Relaxed structures from a DFT study of an O vacancy near the interface of Al-doped HfO2/SiO2 on Si(001)

They can include metastable forms and reference structures, such as a clean host or a free molecule. Learned potentials proposed many of the starting structures, and made any amorphous part.

A reaction's end (Al4H5Hf30O129Si122, net moment 1 μB), relaxed in HSE06:
290
Lattice="10.8885 0 0 0 10.8885 0 1.0586 -0.7859 38.2747" pbc="T T T"
O 0.183 5.344 0.007
O 8.317 8.018 0.002
O 2.982 2.801 0.175
Si 9.404 9.188 0.293
Si 1.971 1.551 0.413
Si 9.955 4.234 0.49
Si 1.223 6.486 0.543
Si 6.462 0.757 0.58
Si 7.258 6.92 0.573
Si 4.11 3.849 0.68
Si 4.816 9.927 0.668
Si 0.231 2.593 1.687
Si 8.318 10.76 1.711
Si 0.102 8.122 1.75
Si 5.691 8.115 1.848
Si 2.995 10.842 1.804
Si 5.642 2.571 1.869
Si 2.872 5.418 1.861
Si 8.41 5.355 1.859
Si 9.718 1.255 3.044
Si 1.551 9.456 3.07
Si 1.537 3.963 3.163
Si 7.021 3.976 3.155
Si 4.273 6.769 3.163
Si 9.716 6.755 3.218
Si 7.058 9.422 3.227
Si 4.261 1.286 3.271
Si 0.19 -0.082 4.447
Si 8.392 2.615 4.481
Si 0.194 5.349 4.517
Si 5.637 5.361 4.489
Si 2.893 8.115 4.497
Si 2.889 2.651 4.571
Si 8.366 8.069 4.598
Si 5.653 10.787 4.553
Si 1.52 1.265 5.878
Si 7.018 1.281 5.868
Si 4.28 4.017 5.872
Si 9.714 3.99 5.874
Si 1.559 6.718 5.858
Si 6.975 6.701 5.905
Si 4.258 9.441 5.893
Si 9.748 9.456 5.869
Si 2.891 -0.085 7.245
Si 8.368 -0.087 7.215
Si 5.636 2.641 7.214
Si 11.063 2.63 7.243
Si 8.345 5.337 7.249
Si 2.92 5.369 7.222
Si 11.078 8.07 7.217
Si 5.608 8.068 7.253
Si 4.273 1.287 8.588
Si 9.698 1.261 8.594
Si 1.561 4.002 8.577
Si 6.976 3.98 8.602
Si 4.251 6.706 8.613
Si 9.709 6.725 8.597
Si 1.523 9.423 8.589
Si 6.996 9.453 8.575
Si 5.646 -0.071 9.943
Si 11.036 -0.119 9.945
Si 8.322 2.597 9.944
Si 11.094 5.361 9.937
Si 2.876 8.069 9.941
Si 2.904 2.638 9.953
Si 5.617 5.342 9.958
Si 8.332 8.094 9.953
Si 9.713 3.963 11.228
Si 4.256 9.439 11.242
Si 1.527 1.235 11.266
Si 4.271 3.983 11.336
Si 1.537 6.728 11.341
Si 6.954 6.738 11.299
Si 6.992 1.262 11.372
Si 9.663 9.454 11.357
Si 8.374 5.347 12.545
Si 2.916 -0.109 12.603
Si 11.02 2.567 12.592
Si 5.629 2.631 12.723
Si 2.932 5.373 12.682
Si 5.545 8.096 12.651
Si 11.037 8.092 12.691
Si 8.304 -0.108 12.793
Si 1.522 3.945 13.868
Si 4.245 1.225 14.027
Si 7.013 4.082 13.976
Si 9.654 6.697 13.983
Si 1.567 9.436 14.002
Si 9.699 1.282 14.119
Si 4.248 6.732 14.115
Si 6.861 9.405 14.107
Si 2.692 2.468 15.24
Si 10.879 5.091 15.177
Si 6.143 5.87 15.241
Si 7.835 7.573 15.181
Si 0.553 0.196 15.309
Si 8.579 2.996 15.32
Si 2.991 8.239 15.463
Si 5.205 10.489 15.456
O 9.752 4.052 15.729
O 1.591 1.368 15.768
O 4.107 9.352 15.902
H 3.297 3.131 16.421
O 0.832 5.569 16.477
H 8.196 7.903 16.578
O 7.872 2.638 16.748
O 11.12 10.33 16.722
O 5.883 5.465 16.805
O 2.293 7.662 16.846
O 5.631 0.288 16.863
Si 1.197 6.687 17.564
O 9.814 1.355 17.887
O 10.712 7.457 17.939
Si 10.543 -0.053 18.134
Si 8.387 2.045 18.158
H 11.066 3.657 18.289
Si 6.001 0.098 18.429
Si 5.509 5.501 18.359
O 4.034 4.866 18.503
O 9.493 9.712 18.611
O 7.335 0.967 18.665
O 6.33 9.433 18.698
O 1.744 5.954 18.909
O 5.612 6.985 18.984
O 8.192 7.554 18.992
Si 9.694 8.152 18.981
O 6.49 4.569 19.21
O 0.766 0.128 19.302
O 8.586 3.134 19.34
O 4.886 0.633 19.468
Si 6.713 8.076 19.466
Si 2.826 4.934 19.565
O 2.253 3.451 19.927
Si 7.617 4.076 20.216
O 10.365 8.069 20.444
Si 11.433 0.631 20.841
O 8.522 5.322 20.771
O 9.79 0.96 20.972
O 3.392 5.536 20.964
O 6.688 8.25 21.067
O 7.018 0.242 21.299
Si 1.958 2.528 21.26
Hf 5.005 0.778 21.44
O 6.899 3.313 21.462
Si 8.497 0.522 21.825
O 0.815 10.287 21.89
O 3.393 2.086 21.972
Si 9.031 5.825 22.207
O 1.99 7.928 22.188
O 3.996 10.22 22.174
O 1.135 3.38 22.333
Hf 10.899 8.481 22.251
O 10.634 5.809 22.467
Al 7.566 8.656 22.474
O 8.932 9.922 22.537
Hf 3.151 6.471 22.633
O 8.82 7.399 22.633
O 8.295 1.452 23.162
O 5.537 1.518 23.338
O 8.234 4.871 23.267
Hf 6.917 3 23.437
Al 11.506 4.593 23.409
O 4.335 7.778 23.437
Hf 2.9 9.472 23.577
O 1.982 5.623 24.022
O 6.957 9.06 24.075
O 0.796 8.76 24.225
Hf 3.84 2.097 24.417
O 5.151 3.8 24.354
O 2.607 0.417 24.56
O 10.413 3.926 24.629
Hf 8.623 -0.176 24.66
O 10.371 0.717 24.694
O 2.225 3.246 24.924
Hf 5.584 7.989 25.226
Hf 8.733 5.196 25.275
O 6.937 6.246 25.271
O 7.575 3.492 25.378
O 3.949 9.34 25.372
Hf 11.28 2.233 25.468
O 4.301 6.286 25.712
O 10.232 6.375 25.738
O 7.607 0.92 25.818
Hf 2.496 5.134 26.033
Hf 11.049 8.213 26.041
O 9.32 9.378 26.023
Hf 5.695 4.785 26.129
O 4.322 1.492 26.299
Hf 2.983 -0.131 26.67
O 1.524 1.419 26.914
O 3.919 4.098 26.98
O 1.567 6.795 26.959
O 6.308 8.549 27.018
O 1.488 9.353 27.103
Hf 8.086 2.284 27.174
O 10.082 2.328 27.158
O 0.986 4.283 27.152
O 8.689 4.742 27.346
O 6.286 3.277 27.556
O 6.136 5.907 27.875
O 10.019 7.712 27.857
Hf 10.456 5.697 27.998
Hf 8.731 9.315 28.029
O 3.874 9.098 28.204
O 7.969 0.401 28.312
Hf 4.444 2.462 28.294
O 3.188 0.78 28.535
Hf 0.972 2.624 28.533
Hf 2.088 7.997 28.623
Hf 5.635 7.72 28.731
O 3.649 6.656 29.018
O 10.229 10.032 29.058
O 2.762 3.342 29.196
Hf 7.119 4.748 29.166
O 7.661 8.293 29.342
O 7.966 2.856 29.414
O 5.462 0.976 29.475
O 10.829 4.117 29.477
O 11.696 6.591 29.582
O 5.228 3.938 29.791
O 8.941 5.801 29.767
Hf 3.895 -0.533 29.894
Hf 7.425 1.096 30.072
O 1.906 9.499 30.091
Hf 3.597 5.043 30.191
O 0.843 1.523 30.308
O 6.476 6.351 30.433
O 5.079 8.719 30.479
Al 8.107 7.127 30.733
Hf 10.971 -0.405 30.759
Hf 10.95 5.383 31.043
O 8.929 0.201 31.137
O 1.981 4.879 31.456
O 3.838 -0.03 31.785
O 6.578 0.353 31.828
O 4.055 6.159 31.794
Al 1.23 2.219 31.923
O 9.496 6.651 32.036
O 7.505 8.268 32.005
O 10.119 9.191 32.233
Hf 5.455 7.633 32.253
O 10.889 3.489 32.359
O 0.951 7.093 32.53
O 11.475 0.68 32.644
Si 5.164 0.039 32.658
O 2.761 2.5 32.664
Hf 7.975 10.051 32.748
Si 10.401 7.73 32.903
O 7.289 3.464 33.171
Hf 2.571 6.04 33.246
O 6.282 6.063 33.218
O 5.692 9.504 33.223
O 3.551 8.005 33.382
O 5.118 1.398 33.504
O 4.697 3.939 33.55
O 9.176 1.443 33.618
Si 3.949 2.502 33.734
Si 6.197 4.574 33.768
Si 10.703 0.963 34.049
Si 10.963 3.746 34.027
Si 8.311 2.744 34.231
O 1.064 4.954 34.202
O 10.126 8.008 34.495
O 11.426 2.285 34.646
O 9.434 3.877 34.572
O 3.514 -0.444 34.689
O 7.623 -0.439 34.682
Si 3.224 8.859 34.735
O 10.689 -0.324 35.001
O 3.469 5.867 35.011
O 1.638 8.652 34.994
O 3.516 2.118 35.261
O 6.604 4.596 35.318
Si 11.029 9.024 35.443
O 7.523 2.069 35.456
Si 7.095 0.541 35.858
Si 3.9 0.645 35.86
O 4.033 8.213 35.97
O 5.488 0.491 36.164
Si 3.894 6.633 36.344
Si 6.365 4.955 36.848
O 5.296 6.15 36.971
O 10.855 8.893 37.034
O 2.931 0.257 37.116
O 7.845 0.228 37.258
H 10.359 2.901 37.549
O 7.746 5.428 37.501
O 2.793 6.494 37.502
H 5.591 8.823 37.529
O 5.842 3.64 37.598

A reaction's end (Al4H5Hf30O129Si122, net moment 1 μB), relaxed in HSE06:
290
Lattice="10.8885 0 0 0 10.8885 0 1.0586 -0.7859 38.2747" pbc="T T T"
O 0.211 5.361 0.012
O 8.337 8.027 0.008
O 3.006 2.811 0.165
Si 9.42 9.199 0.301
Si 1.99 1.568 0.425
Si 9.984 4.251 0.493
Si 6.477 0.768 0.587
Si 1.248 6.502 0.556
Si 7.274 6.929 0.565
Si 4.13 3.858 0.688
Si 4.833 9.938 0.674
Si 0.26 2.617 1.696
Si 8.344 10.782 1.709
Si 3.021 -0.024 1.812
Si 0.128 8.144 1.754
Si 5.718 8.13 1.848
Si 5.669 2.588 1.872
Si 2.901 5.435 1.867
Si 8.435 5.373 1.854
Si 9.748 1.277 3.045
Si 1.579 9.481 3.072
Si 1.569 3.987 3.17
Si 7.052 3.997 3.152
Si 4.305 6.789 3.164
Si 9.742 6.776 3.214
Si 7.089 9.443 3.223
Si 4.292 1.308 3.276
Si 0.228 -0.051 4.448
Si 8.43 2.646 4.477
Si 0.232 5.382 4.516
Si 5.679 5.39 4.486
Si 2.933 8.146 4.492
Si 5.694 -0.072 4.55
Si 2.93 2.683 4.574
Si 8.406 8.101 4.594
Si 1.563 1.298 5.877
Si 7.061 1.314 5.862
Si 9.755 4.023 5.869
Si 4.326 4.05 5.869
Si 7.019 6.734 5.9
Si 1.603 6.755 5.851
Si 4.3 9.473 5.887
Si 9.789 9.488 5.866
Si 2.943 -0.046 7.239
Si 8.418 -0.043 7.208
Si 0.225 2.673 7.237
Si 5.689 2.68 7.209
Si 2.976 5.416 7.21
Si 8.397 5.379 7.243
Si 0.242 8.111 7.212
Si 5.659 8.109 7.244
Si 4.328 1.328 8.581
Si 9.753 1.304 8.586
Si 7.032 4.024 8.594
Si 1.619 4.053 8.558
Si 4.309 6.751 8.605
Si 9.768 6.766 8.59
Si 1.578 9.466 8.582
Si 7.046 9.499 8.563
Si 11.101 -0.066 9.937
Si 5.706 -0.024 9.939
Si 2.964 2.697 9.929
Si 8.389 2.651 9.933
Si 0.278 5.412 9.928
Si 5.682 5.393 9.948
Si 2.939 8.12 9.932
Si 8.396 8.151 9.931
Si 1.589 1.308 11.245
Si 9.796 4.008 11.216
Si 4.31 9.493 11.24
Si 4.331 4.035 11.316
Si 1.609 6.783 11.336
Si 7.033 6.794 11.275
Si 9.727 9.505 11.341
Si 7.062 1.317 11.355
Si 8.479 5.419 12.511
Si 2.979 -0.015 12.583
Si 11.093 2.62 12.603
Si 5.625 8.148 12.624
Si 5.7 2.692 12.695
Si 3.002 5.42 12.674
Si 11.11 8.158 12.678
Si 8.391 -0.038 12.775
Si 1.596 3.999 13.882
Si 7.111 4.147 13.906
Si 4.324 1.299 14.015
Si 9.758 6.748 13.98
Si 1.605 9.558 13.97
Si 9.776 1.334 14.141
Si 4.342 6.774 14.087
Si 6.947 9.476 14.059
Si 7.936 7.663 15.13
Si 2.777 2.528 15.25
Si 10.957 5.132 15.212
Si 6.288 5.94 15.17
Si 8.635 3.061 15.298
Si 3.067 8.341 15.313
Si 0.614 0.267 15.4
Si 5.299 10.547 15.414
O 1.678 1.435 15.794
O 9.815 4.099 15.752
O 4.193 9.409 15.809
H 3.395 3.2 16.419
O 0.911 5.601 16.523
H 8.255 7.981 16.54
O 2.263 7.827 16.638
O 7.852 2.691 16.678
O 6.245 5.485 16.745
O 5.709 0.278 16.85
O 11.182 10.48 16.859
Si 1.235 6.88 17.443
O 10.706 7.575 17.774
O 9.61 1.315 17.931
Si 8.26 2.153 18.143
O 4.125 5.267 18.156
Si 5.669 5.709 18.217
Si 10.525 0.046 18.26
Si 5.959 0.156 18.449
O 7.053 1.306 18.743
O 5.728 7.233 18.723
O 1.902 6.444 18.845
O 6.642 9.62 18.762
O 9.653 9.708 18.833
O 8.279 7.565 18.979
Si 9.795 8.107 18.993
O 8.543 3.303 19.243
O 6.434 4.799 19.293
Si 3.049 5.427 19.336
O 4.684 0.407 19.393
Si 6.833 8.176 19.424
O 0.647 0.427 19.485
O 2.402 3.971 19.599
Si 7.584 4.172 20.201
O 10.482 7.717 20.395
O 3.744 5.93 20.713
O 8.578 5.314 20.814
H 0.722 2.726 20.945
Si 11.025 0.499 21.046
O 9.407 0.905 20.973
Si 2.106 3.234 20.996
O 6.706 8.194 21.035
O 6.647 0.379 21.295
Hf 4.634 0.723 21.357
O 3.197 2.128 21.365
O 6.854 3.385 21.426
Si 8.117 0.51 21.849
O 11.253 9.981 21.819
O 2.053 4.372 22.203
O 2.039 7.719 22.217
Hf 10.964 8.101 22.229
O 3.758 10.124 22.221
Si 9.057 5.723 22.277
Al 7.5 8.498 22.513
O 10.648 5.659 22.622
Hf 3.189 6.216 22.56
O 8.542 9.95 22.553
O 8.866 7.33 22.654
O 8.01 1.42 23.221
O 5.133 1.644 23.305
O 8.154 4.826 23.29
Hf 6.707 3.012 23.364
Al 0.862 4.502 23.586
O 4.288 7.534 23.576
Hf 2.91 9.248 23.706
O 6.879 8.847 24.126
O 5.061 3.904 24.324
O 1.988 5.726 24.309
O 0.843 8.642 24.253
O 10.375 3.801 24.548
Hf 8.522 -0.261 24.628
O 10.274 0.617 24.609
O 1.95 3.112 24.551
O 2.694 0.304 24.676
Hf 3.771 2.147 24.766
Hf 8.721 5.047 25.272
O 6.912 6.126 25.334
Hf 5.573 7.855 25.321
Hf 11.175 2.108 25.427
O 7.452 3.393 25.365
O 3.954 9.18 25.492
O 10.18 6.283 25.75
O 7.556 0.808 25.863
O 4.296 6.235 26.021
Hf 10.974 8.149 26.046
O 9.268 9.306 25.995
Hf 5.689 4.677 26.167
Hf 2.484 5.229 26.157
O 4.421 1.252 26.471
O 3.82 3.717 26.621
Hf 2.968 -0.26 26.719
O 1.597 1.462 26.816
O 0.934 4.23 27.113
O 1.464 6.759 27.067
O 6.372 8.478 27.11
O 1.415 9.286 27.145
Hf 8.03 2.187 27.185
O 10.045 2.198 27.162
O 8.658 4.607 27.347
O 6.225 3.195 27.599
O 9.876 7.62 27.834
O 6.095 5.802 27.938
Hf 10.394 5.633 28
Hf 8.594 9.207 27.999
O 7.886 0.32 28.337
Hf 4.397 2.335 28.334
O 3.824 9.034 28.254
Hf 0.96 2.576 28.486
O 3.048 0.726 28.615
Hf 2.02 7.951 28.695
Hf 5.608 7.63 28.791
O 3.573 6.556 29.047
O 2.75 3.363 29.11
O 10.117 9.927 29.062
Hf 7.075 4.651 29.222
O 7.93 2.767 29.434
O 7.606 8.214 29.408
O 5.379 0.887 29.506
O 10.825 4.073 29.46
O 11.585 6.585 29.613
O 5.193 3.832 29.843
O 8.879 5.706 29.805
Hf 3.826 -0.595 29.941
Hf 7.367 1.018 30.092
O 1.837 9.448 30.132
O 11.675 1.49 30.28
Hf 3.585 4.974 30.255
O 6.417 6.274 30.47
O 5.015 8.641 30.517
Hf 10.882 -0.446 30.731
Al 8.055 7.051 30.78
Hf 10.897 5.331 31.046
O 8.874 0.163 31.157
O 1.938 4.844 31.452
O 3.785 -0.106 31.831
O 6.523 0.271 31.84
O 4.017 6.111 31.844
Al 1.188 2.168 31.904
O 7.454 8.21 32.045
O 9.449 6.599 32.056
O 10.06 9.147 32.234
Hf 5.408 7.594 32.301
O 10.858 3.445 32.356
O 0.903 7.052 32.538
O 11.433 0.637 32.624
O 2.732 2.463 32.635
Si 5.118 -0.019 32.693
Hf 7.936 9.995 32.771
Si 10.355 7.691 32.91
O 7.26 3.429 33.162
O 6.253 6.025 33.24
Hf 2.521 6.016 33.27
O 5.65 9.457 33.278
O 3.504 7.984 33.384
O 5.084 1.366 33.496
O 9.143 1.408 33.612
O 4.669 3.902 33.555
Si 3.912 2.468 33.721
Si 6.171 4.533 33.777
Si 10.67 0.922 34.032
Si 10.936 3.699 34.024
Si 8.282 2.71 34.223
O 1.04 4.903 34.211
O 10.096 7.974 34.505
O 11.401 2.238 34.635
O 9.409 3.839 34.567
O 3.471 -0.458 34.697
O 7.599 -0.474 34.697
Si 3.195 8.843 34.739
O 10.659 -0.362 34.985
O 3.443 5.856 35.022
O 1.613 8.614 34.999
O 3.479 2.096 35.25
O 6.604 4.556 35.319
O 7.49 2.041 35.446
Si 11.004 8.995 35.444
Si 7.07 0.518 35.863
Si 3.872 0.632 35.865
O 4.032 8.207 35.958
O 5.461 0.471 36.158
Si 3.899 6.63 36.341
Si 6.383 4.957 36.843
O 5.312 6.15 36.942
O 10.852 8.895 37.036
O 2.918 0.26 37.133
O 7.833 0.226 37.257
O 7.763 5.45 37.483
O 2.819 6.509 37.517
H 5.603 8.835 37.535
H 10.393 2.913 37.551
O 5.871 3.651 37.613

A reaction's end (Al4H4Hf30O129Si122), relaxed in HSE06:
289
Lattice="10.8885 0 0 0 10.8885 0 1.0586 -0.7859 38.2747" pbc="T T T"
O 0.183 5.34 0
O 2.982 2.797 0.168
Si 9.403 9.184 0.285
Si 1.971 1.546 0.406
Si 9.956 4.23 0.484
Si 1.223 6.482 0.536
Si 6.462 0.754 0.572
Si 7.258 6.916 0.566
Si 4.11 3.846 0.671
Si 4.816 9.922 0.66
Si 0.232 2.589 1.681
Si 0.102 8.118 1.743
Si 8.318 10.756 1.703
Si 5.691 8.111 1.841
Si 2.995 10.838 1.797
Si 5.642 2.568 1.861
Si 2.873 5.414 1.854
Si 8.411 5.351 1.853
Si 9.718 1.251 3.037
Si 7.021 3.971 3.148
Si 1.552 9.452 3.063
Si 1.538 3.959 3.156
Si 4.274 6.765 3.157
Si 9.716 6.751 3.211
Si 7.059 9.418 3.22
Si 4.262 1.283 3.264
Si 0.19 -0.086 4.441
Si 8.392 2.611 4.474
Si 0.195 5.345 4.51
Si 5.637 5.356 4.482
Si 2.894 8.111 4.49
Si 5.654 10.783 4.545
Si 2.89 2.647 4.564
Si 8.367 8.065 4.591
Si 1.521 1.26 5.872
Si 7.018 1.277 5.862
Si 4.281 4.013 5.866
Si 9.715 3.986 5.867
Si 1.56 6.714 5.852
Si 6.976 6.696 5.898
Si 4.259 9.437 5.886
Si 9.749 9.451 5.862
Si 2.892 -0.09 7.239
Si 8.369 -0.091 7.208
Si 5.637 2.637 7.208
Si 11.064 2.625 7.237
Si 8.346 5.333 7.242
Si 2.921 5.365 7.215
Si 5.609 8.064 7.246
Si 11.079 8.066 7.211
Si 4.274 1.283 8.581
Si 9.7 1.256 8.589
Si 1.562 3.997 8.571
Si 6.978 3.976 8.597
Si 4.253 6.701 8.607
Si 9.71 6.72 8.591
Si 1.524 9.419 8.583
Si 6.997 9.448 8.569
Si 5.648 -0.076 9.937
Si 11.037 -0.124 9.941
Si 2.905 2.634 9.947
Si 8.323 2.592 9.939
Si 11.095 5.356 9.931
Si 2.877 8.064 9.935
Si 8.333 8.089 9.947
Si 5.618 5.337 9.953
Si 9.715 3.959 11.224
Si 4.257 9.435 11.235
Si 1.528 1.231 11.26
Si 4.272 3.978 11.331
Si 1.537 6.723 11.335
Si 6.956 6.732 11.293
Si 6.993 1.257 11.366
Si 9.665 9.446 11.352
Si 8.376 5.342 12.543
Si 2.918 -0.114 12.597
Si 11.023 2.565 12.588
Si 5.546 8.092 12.642
Si 5.63 2.625 12.717
Si 2.933 5.369 12.676
Si 11.038 8.085 12.688
Si 8.306 -0.114 12.786
Si 1.526 3.943 13.867
Si 4.248 1.218 14.021
Si 7.013 4.076 13.973
Si 9.658 6.689 13.984
Si 1.569 9.432 13.996
Si 9.701 1.275 14.11
Si 4.25 6.73 14.106
Si 6.862 9.397 14.101
Si 2.698 2.463 15.234
Si 10.88 5.08 15.183
Si 6.139 5.865 15.236
Si 7.835 7.565 15.177
Si 0.556 0.194 15.303
Si 8.579 2.985 15.313
Si 2.993 8.234 15.456
Si 5.208 10.481 15.451
O 9.754 4.038 15.727
O 1.594 1.365 15.76
O 4.107 9.347 15.901
H 3.305 3.126 16.415
O 0.817 5.544 16.498
H 8.192 7.898 16.574
O 7.876 2.624 16.741
O 11.122 10.331 16.717
O 5.865 5.462 16.798
O 2.286 7.648 16.83
O 5.646 0.283 16.853
Si 1.189 6.683 17.561
O 9.842 1.374 17.892
O 10.708 7.464 17.93
Si 10.55 -0.048 18.128
Si 8.403 2.045 18.153
Si 6.014 0.101 18.421
Si 5.499 5.495 18.355
O 4.024 4.861 18.505
O 9.489 9.721 18.596
O 7.359 0.954 18.657
O 6.319 9.432 18.699
O 1.735 5.961 18.91
O 5.609 6.979 18.981
O 8.188 7.561 18.983
Si 9.689 8.162 18.969
O 6.487 4.561 19.195
O 0.771 0.112 19.301
O 8.595 3.142 19.329
O 4.899 0.651 19.451
Si 6.708 8.073 19.461
Si 2.81 4.93 19.561
O 2.209 3.454 19.907
Si 7.616 4.076 20.203
O 10.359 8.08 20.434
Si 11.431 0.625 20.836
O 8.513 5.327 20.761
O 9.787 0.953 20.962
O 3.378 5.519 20.964
O 6.685 8.244 21.063
Si 1.946 2.526 21.246
O 7.014 0.239 21.29
Hf 5.001 0.783 21.425
O 6.9 3.31 21.449
Si 8.493 0.518 21.815
O 3.39 2.093 21.944
O 0.815 10.286 21.892
Si 9.027 5.824 22.196
O 1.985 7.925 22.176
Hf 10.895 8.478 22.243
O 3.988 10.224 22.157
O 1.127 3.368 22.332
O 10.631 5.805 22.451
Al 7.563 8.654 22.468
O 8.928 9.92 22.53
Hf 3.147 6.469 22.626
O 8.819 7.397 22.628
O 8.29 1.45 23.152
O 5.53 1.52 23.324
O 8.231 4.869 23.256
Hf 6.915 3 23.426
Al 11.501 4.591 23.397
O 4.331 7.781 23.424
Hf 2.895 9.474 23.56
O 1.976 5.622 24.012
O 6.953 9.059 24.068
O 0.794 8.757 24.216
O 5.149 3.8 24.343
Hf 3.837 2.098 24.409
O 2.604 0.419 24.548
O 10.41 3.928 24.62
Hf 8.619 -0.177 24.652
O 10.367 0.717 24.685
O 2.223 3.247 24.917
Hf 5.577 7.991 25.215
Hf 8.728 5.196 25.265
O 6.933 6.245 25.261
O 7.572 3.49 25.367
O 3.943 9.341 25.36
Hf 11.276 2.233 25.457
O 4.296 6.285 25.699
O 10.226 6.375 25.733
O 7.602 0.919 25.809
Hf 2.491 5.133 26.023
Hf 11.046 8.213 26.031
O 9.316 9.377 26.015
Hf 5.691 4.785 26.119
O 4.319 1.492 26.288
Hf 2.978 -0.131 26.658
O 1.52 1.419 26.904
O 1.564 6.795 26.949
O 3.915 4.1 26.972
O 6.301 8.549 27.007
O 10.078 2.328 27.148
O 0.982 4.284 27.145
O 1.485 9.354 27.093
Hf 8.082 2.283 27.164
O 8.684 4.741 27.337
O 6.282 3.276 27.545
O 6.131 5.907 27.866
O 10.019 7.713 27.851
Hf 10.451 5.697 27.989
Hf 8.73 9.316 28.02
O 3.87 9.097 28.194
O 7.965 0.401 28.303
Hf 4.441 2.461 28.285
O 3.186 0.778 28.523
Hf 0.967 2.623 28.523
Hf 2.084 7.996 28.613
Hf 5.631 7.72 28.721
O 3.645 6.655 29.009
O 10.226 10.035 29.049
O 2.758 3.341 29.186
Hf 7.115 4.748 29.155
O 7.658 8.292 29.331
O 7.962 2.856 29.405
O 5.458 0.977 29.466
O 10.825 4.115 29.468
O 11.694 6.589 29.573
O 5.223 3.938 29.781
O 8.938 5.801 29.756
Hf 3.891 -0.534 29.884
Hf 7.421 1.096 30.064
O 1.903 9.498 30.082
Hf 3.592 5.042 30.18
O 0.841 1.523 30.299
O 6.473 6.35 30.423
O 5.075 8.718 30.47
Al 8.104 7.127 30.723
Hf 10.968 -0.405 30.75
Hf 10.947 5.381 31.034
O 8.925 0.2 31.129
O 1.978 4.876 31.447
O 3.834 -0.031 31.775
O 6.575 0.351 31.818
O 4.052 6.156 31.785
Al 1.228 2.218 31.915
O 9.493 6.65 32.026
O 7.502 8.267 31.995
Hf 5.452 7.631 32.243
O 10.116 9.19 32.223
O 10.886 3.487 32.351
O 0.949 7.091 32.52
Si 5.161 0.036 32.648
O 11.473 0.679 32.635
O 2.758 2.499 32.657
Hf 7.972 10.05 32.739
Si 10.398 7.729 32.893
O 7.286 3.461 33.163
Hf 2.567 6.038 33.237
O 6.279 6.06 33.208
O 5.688 9.502 33.213
O 3.548 8.002 33.373
O 5.114 1.395 33.495
O 4.696 3.936 33.544
O 9.174 1.441 33.61
Si 3.946 2.499 33.727
Si 6.195 4.572 33.76
Si 10.701 0.961 34.041
Si 10.96 3.745 34.018
Si 8.308 2.741 34.222
O 1.06 4.953 34.193
O 10.124 8.006 34.485
O 11.423 2.284 34.638
O 9.431 3.874 34.564
O 3.511 -0.447 34.681
O 7.621 -0.442 34.673
Si 3.222 8.856 34.727
O 10.689 -0.326 34.993
O 3.465 5.865 35.003
O 1.636 8.647 34.986
O 3.513 2.114 35.254
O 6.606 4.596 35.309
O 7.52 2.066 35.448
Si 11.027 9.021 35.434
Si 7.092 0.538 35.849
Si 3.898 0.642 35.852
O 4.031 8.21 35.962
O 5.486 0.487 36.156
Si 3.892 6.631 36.335
Si 6.364 4.952 36.84
O 5.295 6.147 36.961
O 10.852 8.89 37.026
O 2.929 0.253 37.108
O 7.843 0.225 37.249
H 10.359 2.897 37.543
O 7.744 5.422 37.495
O 2.793 6.49 37.495
H 5.592 8.818 37.521
O 5.838 3.636 37.587
O 9.375 7.227 38.269
